Computed values

Crystal & System & Functional & Remark & Result \\
\hline
thermal ALD of NiSi on Ni/Si-terminated NiSi(010) (axes b < a < c) from Ni(CO)4, then SiH3N(CH3)2 & doses: 10 Pa for 2 s then 100 Pa for 10 s, with 5 s purges & a mean-field microkinetic model on rev-vdW-DF2 (worse than guessing on published processes) & this model missed its lab check; growth from the precursor alone may be false; the model has no sink for the precursor's carbon, so any that stays limits growth; saturation is unsure, as dense layers rebuild the surface; unlimited, CVD-like growth from an endless supply of gas, off the film's composition, with solid C favoured; the amount may depend on the film's assumed reach & net number of Ni atoms deposited per unit area per cycle at 100 °C 66 atoms/nm²; net number of Si atoms deposited per unit area per cycle at 100 °C 130 atoms/nm² \\
Ni thermal ALD on Ni(111) with Ni(CH$_2$CHCH$_2$)$_2$ as the precursor and CH$_3$OH as the co-reactant & doses: 10 Pa for 2 s then 100 Pa for 10 s, with 5 s purges & a mean-field microkinetic model on RPBE//rev-vdW-DF2 (worse than guessing on published processes) & this model missed its lab check; the model has no sink for the precursor's carbon, so any that stays limits growth; no growth of Ni; that may be false, as this functional puts deposition too far uphill & net number of Ni atoms deposited per unit area per cycle at 100 °C 0.00 atoms/nm² \\